DFT results

[DFT (PBE)] cubic barium metatitanate, started as Pmmm: calculated energy band gap = 1.7 eV; vs measured: band gap 3.41 eV (thermal gap from high-temperature equilibrium conductivity (above 600 C), conductivity minimum vs PO2)
[PET-MAD-S 1.6 (machine-learned potential)] In2GaBi3 (Imm2) (remark: without LO-TO splitting): highest Γ-point phonon frequency = 174 cm^-1
[DFT (PBEsol)] LuInGa₂O₆ (Cm): density ρ = 7.187 g/cc, mean NN distance = 1.962 Å, unit-cell parameter a = 12.47 Å, b lattice parameter = 3.185 Å, c = 6.369 Å, cell angle beta (conventional cell) = 106.3 °
[SevenNet-l3i5 (machine-learned potential)] TiNbCo₄ (F4̄3m): Hill-averaged shear modulus G_H = 67.87 GPa, VRH Young's modulus = 182.6 GPa, elastic modulus C11 = 263.1 GPa, elastic modulus C12 = 163.7 GPa, elastic modulus C44 = 83.60 GPa